compound, case, functional, remark, harmonic wavenumber [cm-1]
"hydroxylated monoclinic HfO2(-111), with 2.3 terminal OH and 2.3 bridging OH per nm²", "loss peak (mostly the bend of OH bonded to two Hf) in the infrared difference spectrum (after less before, reacting groups only, field normal to the surface, 20 cm-1 line width) of the step O-H* + HfCl4 → O-HfCl3* + HCl, 1.3 nm² cell", r2SCAN+rVV10, such values missed their lab check in r2SCAN+rVV10; the product may have lower forms, 1079